Computed values

## Nb2GaC MAX phase, +2.4% biaxial strain in (11-20), no Poisson relaxation
r²SCAN results
electronic density of states near the Fermi level (within about 0.2 eV): 0.442 states/eV per atom
ΔE vs. the undeformed cell: 21.66 meV atom⁻¹
average in-plane normal stress (+ tensile, − compressive): 9.429 GPa

## Ti2RhAl3 in P3m1, No. 156
PBEsol results
elastic stiffness coefficient c33: 270.6 GPa
elastic stiffness coefficient c44: 44.59 GPa
Voigt-Reuss-Hill Poisson ratio ν_VRH: 0.333
polycrystalline longitudinal elastic wave velocity vl: 5.984 km/s
isotropic aggregate VS: 2.993 km/s
Debye temperature from elastic constants: 399.7 K